[r2SCAN] Sb substituting for Si at the coincidence interface of B20 CoSi(001) with Ta-terminated WC-type TaN(0001), substituting on the most open Si site, one solute atom per 1.54 nm², matched at 8:21 surface cells, rotated by 0°, TaN strained by -0.5% and -1.5% (remark: not checked against measurements; an idealized interface, with no sites tried inside the TaN; the host has moments that may be an artifact; the interface was relaxed in a higher electronic state): segregation energy from a substitutional site in bulk CoSi (negative if bound) = -1.04 eV